Computed values

Compound	Case	Functional	Remark	Molecular adsorption energy (negative if bound) [eV]
Cl-terminated monoclinic HfO2(-111) (2.3 terminal and 6.9 bridging Cl nm⁻²)	tricarbonyl(2,3-dimethylbutadiene)ruthenium adsorbed, A = 1.31 nm² per cell	ωB97M-V//r2SCAN+rVV10	not checked against measurements; includes the strain of a crowded layer	-0.70
bare W(110)	HfCl4 adsorbed on a full inhibitor layer of phenylphosphonic acid (bound by PhPO3H2 → PC6H6O3* + ½ H2; 2.0 per nm²), 1.48 nm² cell	r2SCAN+rVV10	not checked against measurements	-1.51
m-ZrO2(-111) hydroxylated with 4.5 bridging OH nm⁻²	tricarbonyl(trimethylenemethane)ruthenium adsorbed on a full inhibitor layer of ethanol (bound by EtOH + OH* → C2H5O* + H2O; 4.5 per nm²), less one molecule per cell,, A = 1.33 nm² per cell	optB88-vdW//r2SCAN+rVV10	not checked against measurements	-0.96
bare (100) face of TiN	Mo(CO)6 adsorbed on a full inhibitor layer of 2,2,6,6-tetramethyl-3,5-heptanedione (enol) (bound by Hthd → C11H19O2* + ½ H2; 1.7 per nm²), A = 1.78 nm² per cell	rev-vdW-DF2//r2SCAN+rVV10	not checked against measurements; its electronic state is in doubt	-0.40
low-cristobalite SiO2(101) carrying 4.9 Si-H moieties per nm²	bis(ethylbenzene)molybdenum adsorbed, A = 1.63 nm² per cell	HSE06-D3(BJ)//r2SCAN+rVV10	not checked against measurements	-0.76
clean Co(0001)	H2O adsorbed on a full inhibitor layer of (dimethylamino)trimethylsilane (bound by SiMe3(NMe2) → SiC5H14N* + ½ H2; 2.0 per nm²), A = 1.47 nm² per cell	RPBE//r2SCAN+rVV10	r2SCAN+rVV10 missed its lab check on layers' densities and losses	0.01
bare Ru(0001)	RuO4 adsorbed on a full inhibitor layer of benzenethiol (bound by PhSH → C6H5S* + ½ H2; 1.9 per nm²), 1.57 nm² cell	rev-vdW-DF2//r2SCAN+rVV10	not checked against measurements	-1.69
Si(100)-(2×1), with one NH2 and one H on each dimer, and every NH2 on the same side of the row	tricarbonyl(trimethylenemethane)ruthenium adsorbed, 1.18 nm² cell	ωB97M-V//r2SCAN+rVV10	not checked against measurements	-0.54
amorphous Ta2O5 film surface with an areal OH density of 4.7/nm²	tricarbonyl(trimethylenemethane)ruthenium adsorbed on a full inhibitor layer of butylphosphonic acid (bound by BuPO3H2 + OH* → PC4H10O3* + H2O; 4.7 per nm²), less one molecule per cell,, A = 1.27 nm² per cell	rev-vdW-DF2//r2SCAN+rVV10	not checked against measurements; one patch of a glass that a learned potential made; the reference layer relaxed to a lower form; the slab has a lower form	-0.57
amorphous Al2O3 film surface with an areal OH density of 7.2/nm²	trimethylindium adsorbed on a full inhibitor layer of aniline (bound by aniline + OH* → C6H6N* + H2O; 4.5 per nm²), A = 1.11 nm² per cell	rev-vdW-DF2//r2SCAN+rVV10	not checked against measurements; one patch of a glass that a learned potential made; the slab has a lower form	-0.40
β-Si3N4(0001) with 6.0 OH and 6.0 NH per nm², carrying the product of O-H* + MoCp2H2 → O-MoH(C5H5)2* + H2	H2 adsorbed, A = 1.50 nm² per cell	rev-vdW-DF2//r2SCAN+rVV10	not checked against measurements; the slab has a lower form	-0.08
2×1 reconstruction of the Si0.5Ge0.5 (100) surface terminated with one hydrogen per dimerized atom	SiH3Cl adsorbed, A = 1.22 nm² per cell	optB88-vdW//r2SCAN+rVV10	not checked against measurements; one random arrangement of the alloy	-0.35
amorphous MoO3 with 4.1 OH per nm² (a model of molybdenum's native oxide), carrying the product of O-H* + Ru(acac)2(CO)2 → O-Ru(acac)(CO)2* + Hacac	H2 adsorbed, A = 1.46 nm² per cell	r2SCAN+rVV10	not checked against measurements; one patch of a glass that a learned potential made; the precursor's own reaction is doubtful	-0.05
bare Cu(111)	bis(ethylcyclopentadienyl)ruthenium adsorbed on a full inhibitor layer of butylsilane (bound by SiH3(nBu) → SiC4H11* + ½ H2; 6.1 per nm²), 1.48 nm² cell	optB88-vdW//r2SCAN+rVV10	not checked against measurements	-0.69
bare NiAl(110)	MoCl5 adsorbed on a full inhibitor layer of butanethiol (bound by BuSH → C4H9S* + ½ H2; 6.5 per nm²), 0.92 nm² cell	r2SCAN+rVV10	not checked against measurements; the adsorbed precursor is ionized, so this holds only at about one per cell	-1.27
GaN(0001), with OH on three in four of the top Ga atoms and H2O on the rest	HfCl4 adsorbed, 1.05 nm² cell	HSE06-D3(BJ)//r2SCAN+rVV10	not checked against measurements; includes a surface proton's move; the polar slab has an unscreened field; the slab has a lower form	-2.29
pristine Si–Co–Si trilayer-terminated CoSi2(111)	HfCl4 adsorbed on a full inhibitor layer of butanethiol (bound by BuSH → C4H9S* + H*; 3.6 per nm²), A = 1.10 nm² per cell	optB88-vdW//r2SCAN+rVV10	not checked against measurements	-0.56
native oxide of Co metal (wurtzite CoO(0001) model, 5.7 bridging OH groups per nm²)	tricarbonyl(cycloheptatriene)molybdenum adsorbed, A = 1.40 nm² per cell	rev-vdW-DF2//r2SCAN+rVV10	not checked against measurements; includes a rearrangement of the surface; the adsorbed molecule has a nearly broken bond; this method nearly closes the oxide's gap	-1.07
bare Mo(110)	Mo(CO)6 adsorbed on a full inhibitor layer of N,N-dimethylaniline (bound by PhNMe2 → C8H10N* + ½ H2; 2.0 per nm²), 1.54 nm² cell	optB88-vdW//r2SCAN+rVV10	not checked against measurements	-0.71